Simulation summary

Compound & Space group & System & Method & Remark & Result \\
\hline
tetragonal Pd$_{4}$Ag$_{3}$ & I4/mmm & - & DFT-r2SCAN & - & V/N 15.8 Å^3/atom \\
GaPd2U & Pnma, orthorhombic & - & DFT (LDA) & - & density of states within about 0.4 eV of the Fermi energy 1.935 states/eV per atom; spin polarization ratio near the Fermi energy 65.23 %; maximum atom-resolved spin moment 1.762 μB \\
orthorhombic Zr$_{2}$RuSi$_{2}$ & Immm & - & vdW-DF2 & - & density of states within about 0.4 eV of the Fermi energy 0.623 states/eV per atom \\
monoclinic Ba$_{2}$GeO$_{4}$ & P2$_{1}$/m & neutral vacant Ge site (VGe), 28-atom simulation cell & r2SCAN+SOC & - & computed largest energy gap near the Fermi level 3.112 eV; computed energy gap between occupied and unoccupied states 3.112 eV \\
orthorhombic HgHfTiAg & Cmm2 & - & PBEsol+DMFT & - & computed energy gap 0.00 eV \\
Co2ZrSi2 & I4/mmm & Pd substituting for Co, 1 in 10 & DFT-PBEsol & - & density of states within about 0.4 eV of the Fermi energy 0.582 states/eV per atom \\
orthorhombic HfAs(001) & Cmcm & film thickness 17.5 Å & DFT-HSE06 & - & work function Φ 3.22 eV \\
Mo & Im-3m & Pd substituting for Mo, 1 in 32 & DFT-HSE06 & doubtful: it includes the strain energy of another functional's geometry & substitution energy 1.03 eV \\
Ti3CrPt12 & P4/mmm & neutral Pt vacancy (site 3 of 5), 32-atom cell, from the pure elements & DFT-r2SCAN & - & ΔE$_{f}$ 2.05 eV \\
rock-salt BaPo & - & - & M06 & - & computed largest energy gap near the Fermi level 2.388 eV; computed energy gap between occupied and unoccupied states 2.388 eV \\
monoclinic Mn$_{2}$Fe$_{3}$ & C2/m & - & PET-OMat-S (machine-learned potential) & - & V/N 11.2 Å^3/atom \\
Sc2RuIrZn2 & Pm & - & DFT-r2SCAN & - & V/N 15.9 Å^3/atom \\
In3P2As & P63mc & - & DFT-r2SCAN & - & formation energy from the elements -0.36 eV per atom \\
cubic SrCaSn & F$\bar{4}$3m & - & HSEsol & - & CBM effective mass 0.43 m0 \\
Hf$_{3}$Zn$_{2}$In & - & (101)-cut slab, t$_{film}$ ≈ 12 Å, surface ∥ parent {301}_tet & DFT-HSE06 & - & computed energy gap 0.00 eV \\
tetragonal Mg$_{3}$AuAg$_{2}$(101) & P4/mmm & film thickness 9.3 Å & LDA (VWN) & doubtful: it includes the strain energy of another functional's geometry & surface energy γ 1.27 J m-2 \\
orthorhombic KNbO$_{3}$ & Amm2 & Si-for-O substitution (SiO) (6-fold site), substituted fraction x = 1/18 & DFT-r2SCAN & - & net μ$_{spin}$ per cell 2 μB \\
hexagonal CsNiBr$_{3}$ & P6$_{3}$/mmc & neutral vacant Ni site (VNi), 30-atom simulation cell & DFT (LDA) & - & net μ$_{spin}$ per cell 8 μB; maximum atom-resolved spin moment 1.247 μB \\
monoclinic InAl$_{5}$SbAs$_{5}$ & Pm & - & TPSS & - & computed energy gap 1.03 eV \\
Ag$_{5}$Al & - & (10$\bar{1}$0)-cut slab, film thickness ca. 9 Å, Miller–Bravais indices {11-20} in the underlying hexagonal lattice & DFT-PBEsol & - & work function Φ 4.42 eV \\
hexagonal ScCo$_{6}$Ge$_{4}$Si$_{2}$(10$\bar{1}$1) & P6/mmm & film thickness 11.2 Å & vdW-DF3-opt2 & - & density of states within about 0.2 eV of the Fermi energy 0.664 states/eV per atom \\
orthorhombic CsUAgSe$_{3}$(110) & Cmcm & film thickness 12.1 Å & DFT (LDA) & doubtful: it includes the strain energy of another functional's geometry & surface energy γ 0.62 J m-2 \\
monoclinic CsNaCuP & P2$_{1}$/m & - & DFT-PBEsol & - & V/N 27.5 Å^3/atom \\
monoclinic BaS$_{2}$ & C2/c & - & DFT-PBEsol & - & mean electronic dielectric constant ε$_{∞}$ 5.516; zero-frequency electronic refractive index (directional average) 2.349 \\